Simulation summary

gas-phase ion-pair formation e⁻ + ZrPhCl3 → ZrCl3⁻ + Ph⁺ + e⁻ / ωB97M-V//ωB97X-D3(BJ) (remark: not checked against measurements; a ground state's spin is unsure) / thermodynamic energy threshold E<sub>thr</sub> at 0 K 10.07 eV